First-principles data

[DFT (r2SCAN)] Ca2Ga2Al2Se3S5 [P1]: ρ_calc = 3.309 g/cc, average nearest-neighbor distance = 2.367 Å, lattice constant a = 6.930 Å, lattice parameter b = 6.932 Å, c = 7.623 Å, mean bond length at the S site for 2-fold coordination = 2.288 Å
[DFT (r2SCAN)] Y2CuAgSe4 [Cm]: ρ_calc = 5.580 g/cc, average nearest-neighbor distance = 2.619 Å, lattice constant a = 15.07 Å, lattice parameter b = 4.140 Å, c = 7.166 Å, angle between the a and c axes of the conventional cell = 117.7 degrees